Calculated properties

When diffusion of Ta along the Σ9 (221)[11̄0] symmetric tilt grain boundary of fcc Rh is calculated with RPBE (remark: the same calculation in r2SCAN missed its lab check), the migration barrier of the pair of substitutional Ta and a vacancy on Rh sites (along [1-10]) is 1.16 eV, the migration barrier of the pair of substitutional Ta and a vacancy on Rh sites (along [11-4]) is 1.19 eV, the migration barrier of the Ta interstitial or interstitialcy (along [1-10]) is 1.00 eV and the migration barrier of the Ta interstitial or interstitialcy (along [11-4]) is 1.40 eV.

When the reaction Al(CH3)2Cl* → Al(CH3)Cl* + CH3* on Al-terminated γ-TiAl(110) precovered with 17.5 F per nm² (simulation cell of 1.37 nm² in the surface plane) is calculated with harmonic transition-state theory on optB88-vdW//rev-vdW-DF2 (remark: the same calculation in rev-vdW-DF2 missed its lab check on clean surfaces' barriers; the surface itself rearranges; the layer has a lower arrangement that the search missed; the barrier may be too high, as the path starts above the reactants' lowest state; the search may have missed a lower arrangement of the layer; may include a further rebuilding of the surface; DFT didn't follow the whole path; may be too fast, as any rise to the separated fragments isn't counted), the log10 of the forward rate constant in s⁻¹ (200 °C) is -0.8, the log10 of the forward rate constant in s⁻¹ (300 °C) is 1.6 and the log10 of the forward rate constant in s⁻¹ (400 °C) is 3.3.

We ran r2SCAN+rVV10 on HCOOH adsorbed on hydroxylated β-Ga2O3(010), with 5.8 terminal OH and 5.8 bridging OH per nm² (coverage 0.73 per nm², intact) (remark: partly dissociated, with a bond stretched by over 18%; at best metastable, as a reacted form is lower in r2SCAN+rVV10) and found that its deformation energy of the surface is 0.82 eV, its deformation energy of the adsorbate is 0.84 eV, its interaction energy of the deformed adsorbate and surface is -2.96 eV, its nonlocal dispersion term of the adsorption energy is -0.24 eV, its zero-point energy change on adsorption is -0.03 eV and its highest harmonic wavenumber of the adsorbate is 3005 cm-1.

When a free-standing 0.8 nm thick (100) film of AuAl2 (Fm-3m) (5 atomic layers, both faces Al-terminated) is calculated with PBEsol on rescaled r2SCAN geometries, the density of states at the Fermi level is 0.650 states/(eV atom).

We ran r2SCAN on O_As in aluminum arsenide (charge -1, Cs symmetry, local vibrational mode: the 7th highest of 8, mostly of atoms other than the defect's O, in a phonon gap) (remark: its lab check passed, but had no case like this) and found that its isotope shift of the harmonic wavenumber (¹⁸O in place of ¹⁶O at the defect's O) is -0.9 cm-1.

When amorphous Ta24Ti36N40 (melt-quenched, atoms at rest) is calculated with r2SCAN + Kubo-Greenwood on PBEsol geometries (remark: this method missed its lab check on glasses; a learned potential made the glass), the residual resistivity is 224 μΩ cm.

When SiCl(ads) on Ti₅Si₃(0001), mixed Si–Ti termination (simulation cell of 1.44 nm² in the surface plane) is calculated with optB88-vdW//rev-vdW-DF2 (remark: not checked against measurements; at best metastable in rev-vdW-DF2; the program warned about an electronic state), the mean formation energy per adsorbate (5.6 per nm², against SiH4(g), HCl(g) and H2(g)) is -1.52 eV.

We ran r2SCAN on Crᵢ in titanium disilicide (Cmcm, no. 63) and found that its Bader charge of Cr is -0.47 e, its magnetic moment of Cr is 0 μB, its relaxation volume is 20.8 Å³, its shortest Cr-Si distance is 2.17 Å and its shortest Cr-Ti distance is 2.59 Å.

We ran LAK with a full core hole on r2SCAN geometries on an O atom (neighbours Ga at 1.97 Å (which has 5 O), In at 2.17 Å (6 O), Ga at 2.18 Å (5 O), In at 2.19 Å (7 O)) in amorphous indium gallium oxide with an atomic In:Ga ratio of 2:1 (melt-quench model no. 5, without defects, 1 eV smearing, energy calibration from the experimental ZnO peak position) (remark: such values missed their lab check; a learned potential made the glass) and found that its onset of the O K-edge absorption (where the cross-section reaches 0.25 Mb) is 531.78 eV, its centroid of the O K-edge absorption (over 528 to 548 eV) is 538.61 eV, its peak energy of the O K-edge absorption (1st of 3 peaks) is 533.5 eV, its peak energy of the O K-edge absorption (2nd of 3 peaks) is 536.5 eV and its peak energy of the O K-edge absorption (3rd of 3 peaks) is 541.2 eV.

We ran transition-state theory on RPBE with r2SCAN+rVV10's prefactor on an isolated Zn adatom at the A-type step (square microfacet) of Al(111) (remark: the same calculation in r2SCAN+rVV10 missed its lab check on barriers; the prefactor is assumed, and may be tenfold off; only a scale, as the barrier is under 3 kT) and found that its rate per path of descending the step by exchange (25 °C) is 2e+11 s⁻¹, its rate per path of descending the step by exchange (100 °C) is 3e+11 s⁻¹, its rate per path of descending the step by exchange (250 °C) is 4.8e+11 s⁻¹ and its rate per path of descending the step by exchange (400 °C) is 6.1e+11 s⁻¹.

When substitutional Ge on the Al site at the Al-core 90° Shockley partial in aluminum antimonide (F4̄3m, no. 216) (Burgers vector 1/6⟨112⟩, line along ⟨110⟩, glide plane (111), core structure: glide set, with the double-period reconstruction, one defect per 17.5 Å of line) is calculated with r2SCAN, the distance from Ge to its nearest atom (at the core, charge +1) is 2.62 Å, the Löwdin charge of Ge (at the core, charge +1) is -0.11 e, the distance of its best site from the core's centre (charge +1) is 3.1 Å and the excess Voronoi volume of its best site in the clean core (charge +1) is 1.4 %.

We ran r2SCAN+rVV10 on rescaled rev-vdW-DF2 geometries on Rh_Al in Al₃Ti(110) (Al-terminated, top-plane site) (remark: the same calculation in rev-vdW-DF2 missed its lab check on pure metals) and found that its substitution energy (Rh taken from solid Rh, Al returned to solid Al) is -0.09 eV and its segregation energy (from the like site 5.4 Å deep, negative if this site is favored) is 0.16 eV.

When Hf on Ge's site next to a vacancy of O in alpha-quartz GeO2 (P3121) (charge +1, spin 1/2, about C1 symmetry, nucleus: O with 2 Ge at 1.74 Å, 4.43 Å from the atom with the most spin) is calculated with HSE06 (remark: this charge is never the stable one), the principal ¹⁷O hyperfine value (smallest in size) is -6.65 MHz, the principal ¹⁷O hyperfine value (middle in size) is -6.73 MHz, the principal ¹⁷O hyperfine value (largest in size) is -9.76 MHz and the core-polarization part of the isotropic ¹⁷O hyperfine coupling is 0.63 MHz.

We ran r2SCAN on an H atom (of a hydroxyl; nearest O at 1.032 and 1.50 Å; its O has Ga at 1.87 Å (which has 4 O), In at 2.26 Å (5 O), In at 2.45 Å (5 O)) at interstitial H (charge -1; as a hydroxyl; nearest metals Ga at 2.3 Å, Ga at 2.4 Å, In at 2.7 Å, In at 2.8 Å and In at 3.0 Å) in amorphous In-Ga-Zn-O (In:Ga:Zn = 2:3:1) (remark: such values missed their lab check, which had only other elements; a learned potential made the glass; metals trap two of the electrons, and in HSE06 such forms are almost never as stable as charge +1; includes a lasting rearrangement of the glass) and found that its quadrupole coupling C_Q of ²H is 0.129 MHz and its field-gradient asymmetry η is 0.07.

We ran LAK on r2SCAN geometries on a Zn atom (with a share of the trapped electrons; neighbours O at 2.03, 2.16 and 2.42 Å; nearest metal Zn at 2.44 Å; 2.08 Å from the defect) at an O vacancy holding one H (charge -1; as H on metal; the missing O was bonded to 1 Ga and 3 Zn; nearest metals Ga at 1.8 Å, Zn at 2.1 Å, Zn at 2.2 Å, Zn at 2.8 Å and Zn at 3.2 Å) in amorphous gallium zinc oxide with an atomic Ga:Zn ratio of 1:2 (remark: such values missed their lab check; a learned potential made the glass; metals trap two of the electrons, and in HSE06 such forms are almost never as stable as charge +1; the sign means little, as η is near 1) and found that its quadrupole coupling C_Q of ⁶⁷Zn is 34.7 MHz and its field-gradient asymmetry η is 0.99.

We ran DD-r2SCAN on the Va_Se-Va_Se complex in zinc selenide (lowest-energy configuration for each charge state) (remark: the pair may not be bound; not checked against measurements) and found that its lowest principal value of the elastic dipole (positive if it expands the crystal) (charge +4, Fermi level at the valence band top) is 22.4 eV, its middle principal value of the elastic dipole (positive if it expands the crystal) (charge +4, Fermi level at the valence band top) is 23.3 eV and its highest principal value of the elastic dipole (positive if it expands the crystal) (charge +4, Fermi level at the valence band top) is 23.8 eV.

We ran r2SCAN+rVV10 on the band of the Hf-O stretch of O bonded to two Hf and Ru (mixed with the skeletal bend at Hf bonded to six O; one mode per cell) at the reacting site after the step O-H* + Ru(EtCp)(dmpd) → O-Ru(EtCp)* + Hdmpd (dmpd = 2,4-dimethylpentadienyl) on hydroxylated m-HfO₂(1̄11) with 2.3 terminal and 2.3 bridging OH groups per nm² (lateral cell size 1.3 nm²) (remark: not checked against measurements; the product may have lower forms; less sure, as it couples to atoms that were held) and found that its infrared intensity (per cell, field normal to the surface) is 60 km/mol.

We ran PBEsol on migration of the Mg_Ni–Va_Ni pair in nickel (path: the lowest for long-range travel) (remark: the same calculation in RPBE missed its lab check) and found that its migration volume (positive if pressure raises the barrier) is 1.5 Å³, its slope of the migration barrier with tensile biaxial strain in the (111) plane (minimum over orientations) is -39 meV/%, its slope of the migration barrier with tensile biaxial strain in the (111) plane (maximum over orientations) is -23 meV/%, its slope of the migration barrier with tensile strain under uniaxial stress along [100] (minimum over orientations) is -91 meV/% and its slope of the migration barrier with tensile strain under uniaxial stress along [100] (maximum over orientations) is 55 meV/%.

When Cl on O's site next to Y on Al's site in alpha-Al2O3 (R-3c) (charge 0, spin 1/2, about C1 symmetry, nucleus: O with 3 Al at 1.83 to 1.97 Å and 1 Y at 2.35 Å, 2.35 Å from the atom with the most spin) is calculated with r2SCAN on HSE06 geometries (remark: this charge is never the stable one; in a test radical the isotropic part was over 25% off the all-electron value), the isotropic ¹⁷O hyperfine coupling a is -23.8 MHz and the axial ¹⁷O hyperfine coupling b (A∥ = a + 2b) is -2.12 MHz.

We ran r2SCAN on Brᵢ in Ni₂Al₃ (P3̄m1, no. 164) (Br pushes one Ni aside and takes its lattice position, HBr/H₂ atmosphere at 1 bar of each gas, barring compound formation) (remark: not checked against measurements; the lowest interstitial has a host atom off its site, which may take a high barrier to reach) and found that its log10 of the solubility in Br atoms per host atom (100 °C) is -58.0, its log10 of the solubility in Br atoms per host atom (400 °C) is -34.2 and its log10 of the solubility in Br atoms per host atom (800 °C) is -23.1.

When the reaction Ti(C₆H₆)₂(g) + 1/2 Si₂H₆(g) → TiSi(s) + 2 C₆H₆(g) + 3/2 H₂(g), per Ti(C₆H₆)₂ consumed is calculated with rev-vdW-DF2 (remark: this method missed its lab check, putting depositions too far uphill), the electronic reaction energy is -1.70 eV, the reaction free energy with each gas at 1 bar (200 °C) is -2.81 eV, the reaction free energy with each gas at 1 bar (300 °C) is -3.04 eV and the reaction free energy with each gas at 1 bar (400 °C) is -3.26 eV.

We ran r2SCAN+rVV10 on an N atom (bonded to 2 C, and to Si of the surface) of intact adsorbed pyridine on F/Si(111) (1 ML, one F on each top Si) (surface coverage 0.87 nm⁻²) (remark: an idealized termination) and found that its bond length N-C is 1.34 Å, its bond length N-Si (to the surface) is 1.95 Å and its height above the adsorbate-free surface's top heavy atom is 0.5 Å.

We ran r2SCAN on an O atom (bonded to 3 In and 1 Zn; 3.66 Å from the defect) at an O vacancy holding one H (charge -1; as H on metal; the missing O was bonded to 2 In and 1 Ga; nearest metals In at 1.8 Å, In at 1.8 Å, Ga at 2.1 Å, In at 3.1 Å and Ga at 3.2 Å) in amorphous In-Ga-Zn-O (In:Ga:Zn = 4:2:3) (remark: such values missed their lab check; a learned potential made the glass; it may ionize in a larger cell; metals trap two of the electrons, and in HSE06 such forms are almost never as stable as charge +1; the sign means little, as η is near 1) and found that its quadrupole coupling C_Q of ¹⁷O is -3.07 MHz and its field-gradient asymmetry η is 0.96.

We ran LAK ΔSCF on r2SCAN geometries on an In atom (neighbours O at 2.01, 2.07, 2.08 and 2.13 Å; nearest metal In at 3.42 Å; 2.41 Å from the defect) at an O vacancy (charge +2; the missing O was bonded to 4 In; nearest metals In at 2.4 Å, In at 2.4 Å, In at 2.6 Å, In at 2.7 Å and In at 3.6 Å) in amorphous indium zinc oxide with an atomic In:Zn ratio of 5:1 (remark: not checked against measurements; a learned potential made the glass; without the cell's charged background, about 0.2 eV higher per unit of positive charge) and found that its core-level In 3d binding-energy shift (relative to its element's mean in the defect-free film) is 0.41 eV.

We ran r2SCAN on r2SCAN+rVV10 geometries on a surface Ta atom (bonded to 10 Ta, and to Si of the adsorbate; 0.1 Å above the adsorbate-free surface's top heavy atom) beside reacted SiH3(NiPr2) (split into C6H14NSi (on Ta) and 3 × H (on Ta)) on clean (110) surface of tantalum (surface coverage 0.81 nm⁻²) (remark: other products may be lower) and found that its Bader charge of Ta (ground state) is 0.11 e and its Bader charge of Ta (with the core hole, counting its charge) is -0.61 e.

We ran RPBE//rev-vdW-DF2 on HCOOH* → HCOO* + H* on Mo(110) precovered with 2.9 (CH₃)₃CN/nm² (simulation cell of 1.75 nm² in the surface plane) (remark: the reactant is unbound in this method, so this means little) and found that its activation barrier from the adsorbed reactant is 0.41 eV.

We ran ωB97M-V/SMD//B3LYP-D4 on the oxidation of the Al–As bond in the AlAs cluster model Al(OH)₂(H₂O)-AsH₂ by H₂O₂ in aqueous solution (extra explicit H2O: 3, etchant: 1 mol/L, reaction type: multistep oxidation) (remark: this method missed its lab check; includes the metal's uptake of water; the metal may hold too few waters) and found that its Gibbs energy of the reactant complex relative to the separated reactants (25 °C) is -4.5 kJ/mol, its Gibbs energy of the first transition state relative to the separated reactants (Al-O forms, 25 °C) is 10.2 kJ/mol, its Gibbs energy of the first intermediate relative to the separated reactants (with the bond whole and a new group other than water on the metal, 25 °C) is 4.1 kJ/mol, its Gibbs energy of the second transition state relative to the separated reactants (2 H transfers, 25 °C) is 23.4 kJ/mol, its Gibbs energy of the second intermediate relative to the separated reactants (with the bond whole and a new group other than water on the metal, 25 °C) is -3.1 kJ/mol and its Gibbs energy of the third transition state relative to the separated reactants (As-O forms, Al-As breaks, O-O breaks and H transfer, 25 °C) is 51.7 kJ/mol.

We ran harmonic transition-state theory on rev-vdW-DF2 on the reaction Ru(Me-amd)2(CO)2* → Ru(Me-amd)(CO)2* + Me-amd* on Ru(10-15) precovered with 1.8 Me-amd per nm² (1.69 nm² cell, Me-amd: N,N'-dimethylacetamidinate) (remark: this method missed its lab check on clean surfaces' barriers; the barrier may be far too high, as the path may not begin at the reactant's lowest pose; may be too fast, as any rise to the separated fragments isn't counted) and found that its log10 of the forward rate constant in s⁻¹ (200 °C) is 10.2, its log10 of the forward rate constant in s⁻¹ (300 °C) is 10.9, its log10 of the forward rate constant in s⁻¹ (400 °C) is 11.4 and its log10 of the reaction probability per collision from the gas (300 °C, if the layer doesn't block it) is 0.0.

We ran HSE06 on the Si_Y-Zr_Y complex in cubic yttrium oxide (Ia3̄, no. 206) (lowest-energy configuration for each charge state) (remark: not checked against measurements) and found that its lowest principal value of the elastic dipole (positive if it expands the crystal) (charge 0) is -16.4 eV, its middle principal value of the elastic dipole (positive if it expands the crystal) (charge 0) is -10.7 eV and its highest principal value of the elastic dipole (positive if it expands the crystal) (charge 0) is 1.9 eV.

When a surface In atom (bonded to 5 O, and to O of the adsorbate; 1.4 Å below the adsorbate-free surface's top heavy atom; one of 2 alike) beside the adsorbed product of the step OH* + EtOH → OEt* + H2O on hydroxylated bixbyite In2O3(111), with 3.4 bridging OH per nm² (coverage 0.56 per nm²) is calculated with r2SCAN on r2SCAN+rVV10 geometries (remark: the product may have lower forms), the Bader charge of In (ground state) is 1.94 e, the Bader charge of In (with the core hole, counting its charge) is 2.36 e and the range of the initial-state In 3d5/2 shifts over the like atoms (highest less lowest) is 0.09 eV.

When the band of the bend of OH bonded to Si (mixed with the rock of CH3 bonded to Si; Si-O stretch of OH bonded to Si; 2 modes per cell) at the reacting site after the step O-H* + SiMe3(NMe2) → O-SiMe3* + HNMe2 on hydroxylated (101) face of α-cristobalite SiO₂ with 4.9 OH nm⁻² present as single silanols (lateral cell size 1.6 nm²) is calculated with rev-vdW-DF2 (remark: such values missed their lab check in r2SCAN+rVV10; the product may have lower forms), the harmonic wavenumber (intensity-weighted mean) is 876 cm-1.

When cation–anion codoped Pca2₁ Hf₀.₅Zr₀.₅O₂ (Y on 3.12% of cation sites, F on 1.56% of anion sites) (cell and ions relaxed to zero stress, single Zr₁₆Hf₁₅YO₆₃F SQS cell, single-domain state, 1 along the long axis, 3 along P measured from the fluorite phase) is calculated with LDA (remark: not checked against measurements), the elastic constant C11 is 410 GPa, the elastic constant C22 is 401 GPa, the elastic constant C33 is 384 GPa, the elastic constant C23 is 137 GPa, the elastic constant C13 is 131 GPa and the elastic constant C12 is 168 GPa.